Q: What does r2SCAN meta-GGA give for monoclinic NiPtGeSi(102) (P21/m, No. 11) (NM calculation)?
A: The surface energy is 1.36 J/m2.

Task: estimate the r2SCAN meta-GGA result for orthorhombic V-W compound V2W(111) (Fmmm, No. 69).
Answer: surface energy 3.19 J/m2

Q: What does r2SCAN meta-GGA give for the (013) face of orthorhombic HfCoAs (hafnium cobalt arsenide) (Pnma, No. 62) (NM calculation)?
A: The surface energy is 1.83 J/m2.

Q: What does r2SCAN+rVV10 give for the (110) surface of LiPtIn2 (Fm-3m)?
A: The surface energy is 0.95 J/m2.

Task: estimate the r2SCAN meta-GGA result for the (21-31) face of rhombohedral MnW6O12 (manganese tungsten oxide) (R-3, No. 148).
Answer: surface energy 1.60 J/m2

Task: estimate the r2SCAN+rVV10 result for rhombohedral BiSb3Te6(0001) (R3m, No. 160).
Answer: surface energy 0.16 J/m2

Q: What does r2SCAN+rVV10 give for the (100) surface of SrCaHf2O6 (Pmc21)?
A: The surface energy is 1.51 J/m2.

Task: estimate the r2SCAN meta-GGA result for the (1-12) surface of Mg5Ta4O15 (P1).
Answer: surface energy 1.35 J/m2

Q: What does r2SCAN meta-GGA give for body-centered cubic V(211)?
A: The surface energy is 2.95 J/m2.
Measurements on V (bcc, Im-3m) find a mean surface energy of 2.5 J/m².

Task: estimate the r2SCAN meta-GGA result for the (001) face of triclinic Li2Mo2Se3 (lithium molybdenum selenide) (P-1, No. 2).
Answer: surface energy 0.25 J/m2

Q: What does r2SCAN+rVV10 give for the (0001) face of rhombohedral Ga2ZrTe4 (gallium zirconium telluride) (R3m, No. 160)?
A: The surface energy is 0.14 J/m2.

Task: estimate the r2SCAN+rVV10 result for cubic ordered Mg0.75Zn0.25O(210) (Pm-3m, No. 221).
Answer: surface energy 1.88 J/m2